| formula | space group | system | theory | remark | valence band maximum below the vacuum level [eV] | expt. |
|---|---|---|---|---|---|---|
| GeSb2Se2Te2 | R3m | sheet, 2 layers | optB88-vdW | doubtful | 4.8 | - |
| gallium(II) sulfide | R3m, no. 160 | two-dimensional crystal, 2-layer stack | HSE06@PBE | - | 6.4 | GaS (P63/mmc): ionisation energy 6.5 eV |